Computed values

Formula  Symmetry  Case  Method  Remark  Result
Pb2HfNbO6  P4/mmm, tetragonal  uniaxially strained by -3% along [100]  DFT-PBE  -  density of states within about 0.2 eV of the Fermi energy 0.370 states/eV per atom; strain-induced change in total energy 11.87 meV per atom; uniaxial normal stress (compression negative) -9.465 GPa
mercury(I) oxide  Pn-3m, cubic  external pressure of 2 GPa  rev-vdW-DF2  doubtful  density of states within about 0.2 eV of the Fermi energy 0.233 states/eV per atom
NbZrN2  P-6m2, hexagonal  -  DFT-PBEsol  -  density of states within about 0.2 eV of the Fermi energy 0.378 states/eV per atom
CuGaO2  P3m1  -  DFT (LDA)  -  density of states within about 0.2 eV of the Fermi energy 0.448 states/eV per atom; avg. Fermi velocity v_F 1.365 10⁵ m/s; maximum site-projected spin moment 0.035 μ_B
Rb2KVF6  Fm-3m, cubic  -  DFT-PBE  -  density of states within about 0.2 eV of the Fermi energy 0.756 states/eV per atom; spin polarisation in the vicinity of the Fermi level 100 %; maximum site-projected spin moment 1.653 μ_B
Nb3V3As2  R32  +0.8% uniaxial strain along [11-20]  DFT (r2SCAN)  doubtful  density of states within about 0.2 eV of the Fermi energy 0.496 states/eV per atom
TaFe2  Fd-3m, cubic  -  DFT (r2SCAN)  -  density of states within about 0.2 eV of the Fermi energy 0.983 states/eV per atom; spin polarisation in the vicinity of the Fermi level 35.50 %; maximum site-projected spin moment 2.331 μ_B
HfCrC  P3m1  -  DFT (LDA)  -  density of states within about 0.2 eV of the Fermi energy 1.098 states/eV per atom; avg. Fermi velocity v_F 1.653 10⁵ m/s; maximum site-projected spin moment 0.000 μ_B
Nb4N  Pm-3m, cubic  -  AM05  -  density of states within about 0.2 eV of the Fermi energy 0.944 states/eV per atom
trinickel boride  R-3c, rhombohedral  -  PW91  doubtful  density of states within about 0.2 eV of the Fermi energy 0.462 states/eV per atom
Mo5As4  I4/m, tetragonal  -  DFT (LDA)  -  density of states within about 0.2 eV of the Fermi energy 0.479 states/eV per atom
ZrTaC2  R-3m, rhombohedral  -  DFT-PBEsol  -  density of states within about 0.2 eV of the Fermi energy 0.283 states/eV per atom; avg. Fermi velocity v_F 7.259 10⁵ m/s
MgSiSb2  R-3m, rhombohedral  -  DFT-PBE  -  density of states within about 0.2 eV of the Fermi energy 0.549 states/eV per atom
WReSe2Te2  P-6m2, hexagonal  -  LAK  -  density of states within about 0.2 eV of the Fermi energy 0.482 states/eV per atom
Cu2SeBr2  Pmmm, orthorhombic  external pressure of 1 GPa  rev-vdW-DF2  -  density of states within about 0.2 eV of the Fermi energy 0.821 states/eV per atom
SbNbP2Cl2  P-6m2, hexagonal  -  PBE+D3(BJ)  -  density of states within about 0.2 eV of the Fermi energy 0.458 states/eV per atom